Computed values

[DFT (PBE)] monoclinic Sc2Nb3Si4 (space group P2_1/c, no. 14): cell volume per atom = 16.9 Å³ per atom
[DFT (PBE)] LaCuGe (space group P63/mmc): ΔEf = -0.67 eV/atom
[DFT (r2SCAN)] hexagonal LiRuP3 (space group P6_3/mmc, no. 194): calculated energy gap = 0.17 eV
[DFT (r2SCAN)] orthorhombic MoRuGe (space group Pnma, no. 62), without spin polarization: mass per unit volume = 10.15 g/cm^3, cohesive energy per atom = 5.34 eV/atom, density of states at the Fermi level = 0.79 per eV per atom
[DFT (r2SCAN)] Ba2FeRuO6 (space group R-3m): magnetization M = 0.00 μB per atom
[DFT (r2SCAN)] Mn2Fe2Se5 (space group C2): cell volume per atom = 24.5 Å³ per atom
[DFT (r2SCAN)] hexagonal LaMg2ZnN3 (space group P6_3/mmc, no. 194): mass per unit volume = 4.99 g/cm^3, cohesive energy per atom = 4.17 eV/atom
[DFT (r2SCAN)] cubic Sb4Si3S12 (space group P23, no. 195): cell volume per atom = 38.2 Å³ per atom
[r2SCAN+U+rVV10] monoclinic NbMoCl7 (space group C2/m, no. 12): mass per unit volume = 3.20 g/cm^3, energy above the convex hull of competing phases = 39 meV atom⁻¹
[r2SCAN+rVV10 with independent particles and HSE06's gap, at 589 nm] Li4Ca3V2N6 (space group C2/m), gap: HSE06, wavelength: 589, thickness: 500: n at 589 nm = 2.72, birefringence (λ = 589 nm) = 0.419
[PBEsol+DMFT at 600 K with a fixed double counting] zb-manganese arsenide, double counting: fixed, kelvin: 600: spectral weight on magnetic ions normalised to the total at the poorer edge of the DMFT energy gap, assigned 0 if there is no gap or a broad band sets it = 0.0 %, mean persistent Mn moment (DMFT) = 3.6 Bohr magnetons
[DFT (r2SCAN)] orthorhombic Na5Mn6Sb4As2 (space group Cmm2, no. 35): largest local moment = 4.00 Bohr magnetons, μ0M = 0.00 T, magnitude of the spin polarisation P at the Fermi energy = 0.0 %, energy of the lowest non-ferromagnetic order relative to the ferromagnetic state = -279 meV per magnetic atom
[DFT (PBE)] orthorhombic Zr4TiPb3 (space group Cmcm, no. 63): magnetization M = 0.04 μB per atom
[DFT (r2SCAN)] trigonal W3Re3Si2N6 (space group P3m1, no. 156): magnetization M = 0.00 μB per atom
[r2SCAN+rVV10] NaCuPdBr6 (space group R3): calculated energy gap = 0.25 eV
[DFT (r2SCAN)] tetragonal CaMn2N2 (space group I-4m2, no. 119): largest local moment = 2.79 Bohr magnetons, μ0M = 0.00 T, magnitude of the spin polarisation P at the Fermi energy = 0.0 %, energy of the lowest non-ferromagnetic order relative to the ferromagnetic state = -306.2 meV per magnetic atom